PBEsol run on K2CdGeSe4 (#82), (100) slab, slab thickness = 11.3 Å finished: calculated band-gap energy = 1.53 eV
HSE06 run on Ni2AuCu (#99), (110) slab, slab thickness = 5.7 Å finished: calculated band-gap energy = 0.00 eV
r2SCAN run on zinc germanium nitride (ZnGeN2) (#122), (110) slab, slab thickness = 8.0 Å finished: conduction band minimum below the vacuum level = 4.35 eV
rev-vdW-DF2 run on SrPdZnSn2 (#129), (100) slab, slab thickness = 9.1 Å finished: E_vac − EF = 4.07 eV
r2SCAN run on Zr8Ga4CN3 (P-3m1) finished: density of states within about 0.4 eV of the Fermi energy = 0.332 states/eV per atom
HSE06 run on Ir3PtAl4 (#123), (110) slab, slab thickness = 10.3 Å (remark: doubtful: it includes the strain energy of another functional's geometry) finished: E_surf = 2.27 J/m^2
MACE-MPA-0 (machine-learned potential) run on Ti5Se4 (#87), titanium-site platinum (Pt_{Ti}) (12-fold site), substituted fraction x = 1/15 finished: substitutional energy = 0.15 eV
HSE06 run on Hf5Mo5Ge6 (P321), neutral Mo vacancy (14-fold site), 32-atom cell, from the pure elements (remark: doubtful: it includes the strain energy of another functional's geometry) finished: defect formation energy = 0.72 eV
TM run on SrIr2As2 (I4/mmm), (100) surface, 8.1 Å film finished: density of states within about 0.2 eV of the Fermi energy = 0.323 states/eV per atom
SOGGA run on BaBi2 (#141) finished: V/N = 34.5 Å^3/atom
HISS run on Co2AgSn4 (#166), (0001) slab, slab thickness = 9.0 Å finished: calculated band-gap energy = 0.00 eV
HSE06 run on ScZn2 (#194) finished: calculated band-gap energy = 0.00 eV
r2SCAN run on CaAg5 (#216) finished: a-axis lattice constant = 7.823 Å
PBEsol run on kieserite-type H2MnSeO5, neutral manganese-site vacancy (V_{Mn}), 36-atom supercell (remark: not the ground state) finished: total magnetization of the cell = 13 μ_B, largest atomic spin magnetic moment = 4.093 μ_B
r2SCAN run on CdHg6SeTe4S2 (#8) finished: Hill-averaged shear modulus GH = 13.96 GPa, E_VRH = 37.95 GPa, mixing energy relative to CdHg6SeTe6 and CdHg6SeS6 in the Imm2 structure = 10.38 meV per atom, ν (Hill average) = 0.359, longitudinal sound speed in the polycrystalline material = 2.933 km s⁻¹, polycrystalline transverse sound velocity = 1.374 km s⁻¹
PBEsol run on V2Ru2Ga (#63), (110) slab, slab thickness = 8.9 Å finished: E_vac − EF = 3.90 eV
r2SCAN run on Mg3NiO4 (Pm-3m), Bi substituting for Ni, 1 in 8 (remark: doubtful: the moment doesn't fit the electron count, so bands are partly filled on this k-mesh) finished: total magnetization of the cell = 1.518 μ_B, largest atomic spin magnetic moment = 1.519 μ_B
vdW-DF run on Sc3RhCo2 (#123) finished: near-EF spin polarization = 33.99 %, largest atomic spin magnetic moment = 0.393 μ_B
r2SCAN run on V4W3Cr (#123), (110) slab, slab thickness = 6.4 Å finished: average nearest-neighbor distance = 2.563 Å, slab thickness between the outermost nuclei = 4.308 Å, separation of the closest pair of atoms = 2.437 Å
r2SCAN run on V3RuNi3Si5 (R3m), Ta substituting for V (site 2 of 3), 1 in 9 finished: substitutional energy = 0.00 eV
GW (G₀W₀@r2SCAN) run on scheelite-type BaWO4 (I41/a), Mn substituting for W, 1 in 4 finished: calculated energy gap between occupied and unoccupied states = 2.412 eV
HSE06 run on Ni2AuSe3 (#164), gold-site indium (In_{Au}), substituted fraction x = 1/6 finished: density of states within about 0.4 eV of the Fermi energy = 0.160 states/eV per atom
PBEsol run on Hf2Ga5 (#127), (100) slab, slab thickness = 14.0 Å finished: E_surf = 1.63 J/m^2
PBEsol run on Y6Bi5Te (C2/m) finished: lowest optical phonon frequency at Γ (imaginary shown as negative) = 49.30 cm-1
DD-RSH-CAM run on ZnGa2Se4 (P-42m), As substituting for Se, 1 in 16 finished: calculated widest gap in the density of states around EF = 1.556 eV, calculated energy gap between occupied and unoccupied states = 1.556 eV, total magnetization of the cell = 1 μ_B, largest atomic spin magnetic moment = 0.421 μ_B; vs observed: undoped ZnGa2Se4 (phase not stated): band gap = 2.2 eV (298 K, approximate)
MACE-MPA-0 (machine-learned potential) run on Al4Co4Ni4Cu3Ag (#71) finished: Hill-averaged shear modulus GH = 65.64 GPa, E_VRH = 173.3 GPa, Γ-point frequency of the computational cell's topmost phonon branch = 299.0 cm-1, mixing energy relative to AlCoNiCu and AlCoNiAg in the Pmmm structure = 4.251 meV per atom, ν (Hill average) = 0.321, longitudinal sound speed in the polycrystalline material = 5.725 km s⁻¹
PBEsol+DMFT run on ScMnGe (#129) finished: maximum PM-phase persistent d-shell moment = 2.298 μ_B, maximum equal-time d-shell moment = 2.832 μ_B
AM05 run on Ca2PN3 (#64), (001) slab, slab thickness = 11.2 Å (remark: doubtful: it includes the strain energy of another functional's geometry) finished: E_surf = 1.18 J/m^2
TM run on CoFe (#221), (110) slab, slab thickness = 5.9 Å finished: E_vac − EF = 5.00 eV
rVV10 run on Bi3InSb2Te9 (Cm), sheet, 2 layers (remark: doubtful) finished: ionisation energy = 5.28 eV
PET-MAD-S 1.6 (machine-learned potential) run on MgSn4Te5 (R-3m) finished: incompressibility = 39 GPa
PBEsol run on BaCaCuAl (#160), aluminum-site nickel (Ni_{Al}), substituted fraction x = 1/7 finished: substitutional energy = 0.28 eV